| formula | symmetry | case | functional | remark | result |
|---|---|---|---|---|---|
| Co₇Ti₄Ge₆ | Im3̄m, #229 | W_Ge defect, site fraction 1/12 | PET-OMAD-S (machine-learned potential) | - | energy of substitution 1.9 eV |
| Ta₂LuLaO₈ | P2, #3 | Sn_Ta defect (site 2 of 2), site fraction 1/4 | r2SCAN | - | cell spin magnetic moment 1 μ_B; largest atomic spin magnetic moment 0.302 μ_B |
| Zr6GeSb2 | P31m | neutral Zr-on-Sb antisite, 27-atom cell | HSE06 | - | average DOS within approximately ±0.4 eV of the Fermi level 0.491 states/eV per atom |
| AlGa₆P₃As₄ | Cm, #8 | Ti_Ga defect (site 3 of 6), site fraction 1/18 | SevenNet-l3i5+D3(BJ) (machine-learned potential) | - | energy of substitution 0.2 eV |
| Hg₃STe₂ | I4̄m2, #119 | (100) surface plane, 8.9 Å slab | LAK | doubtful: it includes the strain energy of another functional's geometry | surface energy σ 0.1 J m-2 |
| Ni₇Nb₂ | C2/m, #12 | (001) surface plane, 17.6 Å slab | r2SCAN | - | surface energy σ 2.6 J m-2 |
| AlCo₂Zr₂ | P4/mbm, #127 | (100) surface plane, 13.7 Å slab | r²SCAN+rVV10 | - | work function φ 3.6 eV |
| InScO | R3̄m, #166 | - | PBEsol | - | V/N 17 Å3/atom |
| PdSr₂ | I4/mcm, #140 | (101) surface plane, 7.6 Å slab | HSE12s | doubtful: the cell's symmetry or starting geometry may have kept it from a lower structure | average DOS within approximately ±0.2 eV of the Fermi level 0.633 states/eV per atom |
| Ge₄SSe₃ | P2₁/m, #11 | two-dimensional (2D) nanosheet, 2-layer-thick film | sX-LDA | - | theoretical Eg (direct) 1.510 eV |
| Cs2Ba3Cu2Sb2S10 | P-1 | Sn substituting for Sb, 1 in 4 | PBEsol | - | theoretical widest DOS gap near the Fermi level EF 1.227 eV; theoretical energy gap between occupied and unoccupied states 0.000 eV |
| Sc6SbSe5 | C2/m | Te substituting for Se (site 1 of 3), 1 in 20 | r²SCAN+SOC | doubtful: it includes the strain energy of another functional's geometry | energy of substitution 1.3 eV |
| NaCl-type tin(II) selenide | - | Te_Sn defect, site fraction 1/16 | N12 | doubtful | energy of substitution 1.5 eV |
| Ag₂Te₃S | Cc, #9 | (010) surface plane, 12.0 Å slab | PBEsol | - | average distance from each atom to its closest neighbor 2.616 Å; distance between the top and bottom atomic planes of the slab 11.64 Å; min. internuclear distance 2.451 Å |
| SnLi₂K₂Te₄ | - | (110) thin film, thickness: approx. 9 Å, indexing: ordered cell | PBEsol | - | ionisation energy 5.6 eV |
| CsFeGaF6 | P312 | (11-20) surface, 10.8 Å film | HSE06 | - | theoretical band gap 3.6 eV |
| D022 vanadium trialuminide | - | Ag_V defect, site fraction 1/9 | r2SCAN | - | energy of substitution 2.3 eV |
| NiCoLaP₂ | - | (100) thin film, around 8 Å in thickness | r2SCAN | doubtful | work function φ 3.8 eV |
| MoNi6Al | P4/mmm | - | r2SCAN | - | average DOS within approximately ±0.4 eV of the Fermi level 0.775 states/eV per atom |
| TiIr2Ga | I4/mmm | - | PET-OMat-S (machine-learned potential) | - | bulk modulus 226 GPa |
| Al₆AsSb₅ | Pmm2, #25 | neutral v_Sb defect (site 2 of 3), vs. pure elements, 48 atoms/cell | PET-OMat-S (machine-learned potential) | - | defect formation enthalpy ΔHf 3.1 eV |
| Bi3AsTe3 | P21/m | (010) surface, 4.3 Å film | LDA | doubtful: it includes the strain energy of another functional's geometry | surface energy σ 0.3 J m-2 |
| Cu₈PtNi₃Co₂ | C2, #5 | - | MACE-MPA-0 (machine-learned potential) | - | bulk modulus 156 GPa |
| Ga₂In₃AsSb₄ | P1, #1 | Pb_In defect (next to 1 As and 3 Sb), site fraction 1/9 | PBEsol | doubtful | energy of substitution 0.9 eV |
| Co3Zn | R-3m | (10-10) surface, 5.8 Å film | PBEsol | - | surface energy σ 2.3 J m-2 |
| Zn₂Er | Imma, #74 | - | PBEsol | - | theoretical band gap 0.0 eV |
| pyrite-type zinc diselenide | - | - | PBEsol | doubtful | static dielectric constant ε0 24 |
| SnGeTe₂ | Pm, #6 | Pb_Ge defect (site 2 of 2), site fraction 1/8 | LDA | doubtful: it includes the strain energy of another functional's geometry | energy of substitution -0.5 eV |
| BaPt2As2 | I4/mmm | neutral H interstitial, 25-atom cell, from the pure elements | BEEF-vdW | doubtful: it includes the strain energy of another functional's geometry | defect formation enthalpy ΔHf 0.1 eV |
| TbB₆ (terbium hexaboride) | Pm3̄m, #221 | - | PBEsol | - | spin polarization near the Fermi level -90.39 %; largest atomic spin magnetic moment 5.603 μ_B |
| 2H-niobium(IV) sulfide | - | Ir_Nb defect, site fraction 1/8 | r²SCAN+D3(BJ) | - | energy of substitution 1.9 eV |
| Ba3Sr3Sn2PbGe3 | C2 | - | PBEsol | - | average DOS within approximately ±0.4 eV of the Fermi level 0.444 states/eV per atom; alloy formation enthalpy from the Amm2 parent compounds BaSrSnGe and BaSrPbGe 0.225 meV per atom |